Computed values

* BaCaCdPAs in Cmc21: PET-OMAD-S (machine-learned potential) GH 27.33 GPa, aggregate Young's modulus Y (VRH) 67.79 GPa, Poisson's ratio (Hill) 0.240, longitudinal sound velocity vl (polycrystalline) 4.022 km s⁻¹, vt (polycrystal) 2.352 km s⁻¹, ΘD (elastic) 260.1 K
* Fe₃Pt in P6₃/mmc: r2SCAN density of states within about 0.4 eV of the Fermi energy 0.792 states/eV per atom, spin polarisation near the Fermi level -65.43 %, largest local magnetic moment (spin contribution) 3.075 Bohr magnetons; vs measured: Fe3Pt (Cu3Au type, Pm-3m): ordered moment = 2.7 μB (for Fe, 4.2 K, atomically ordered)